DFT results

PBE predicts that hexagonal BaCuAu (10-11) in No. 187 has a surface energy per unit area of 0.48 J m-2.
r2SCAN+rVV10 gives the (100) face of monoclinic LiAsO3 (lithium metaarsenate) in No. 15 (alt. termination) a surface energy per unit area of 1.10 J m-2.
PBE predicts that tetragonal Cu2As (111) in No. 129 has a surface energy per unit area of 0.67 J m-2.
r2SCAN+rVV10 predicts that the (010) face of orthorhombic PtGe2 (platinum digermanide) in No. 58 has a surface energy per unit area of 1.45 J m-2.